Computed values

at 0 K, r2SCAN+rVV10 predicts that BaTiO3 in Cmc21 has a max. clamped EO coefficient rij of 26.30 pm/V, a clamped n³r along the optimal direction of 313.4 pm/V and a max. n³r^S/ε (ε parallel to the field) of 2.14 pm/V.
at 0 K, r2SCAN predicts that Be1 K2 Se4 Si1 in I-42m has a max. clamped EO coefficient rij of 2.92 pm/V, a max. n³r^S of 27.4 pm/V and a max. n³r^S/ε (ε parallel to the field) of 3.61 pm/V.
at 0 K, the Pockels tensor gives K2 O3 Si1 in Cmcm a max. clamped EO coefficient rij of 0.00 pm/V, a max. n³r^S/ε (ε parallel to the field) of 0.00 pm/V and a clamped n³r along the optimal direction of 0.0 pm/V.
at 0 K, r2SCAN predicts that low kalsilite (KAlSiO4) has a max. clamped EO coefficient rij of 0.88 pm/V, a max. n³r^S/ε (ε parallel to the field) of 0.49 pm/V and a clamped n³r along the optimal direction of 3.2 pm/V.
at 0 K, r2SCAN gives As4 Ba2 Si1 in I-42d a max. clamped EO coefficient rij of 0.68 pm/V, a max. n³r^S of 20.3 pm/V and a n³r^S/ε in the optimum orientation (ε ∥ applied field) of 1.04 pm/V.
at 0 K, r2SCAN+rVV10 predicts that Br1 Cs1 I2 in R3m has a max. clamped EO coefficient rij of 6.58 pm/V, a clamped n³r along the optimal direction of 53.2 pm/V and a max. n³r^S/ε (ε parallel to the field) of 9.28 pm/V.
at 0 K, r2SCAN gives Na1 Nb3 O9 Zn1 in Cc a max. clamped EO coefficient rij of 34.98 pm/V, a clamped n³r along the optimal direction of 400.5 pm/V and a max. n³r^S/ε (ε parallel to the field) of 10.55 pm/V.
at 0 K, r2SCAN+rVV10 gives Cl1 Ga1 Te1 in P6_3mc a max. clamped EO coefficient rij of 3.18 pm/V, a max. n³r^S of 36.9 pm/V and a n³r^S/ε in the optimum orientation (ε ∥ applied field) of 4.41 pm/V.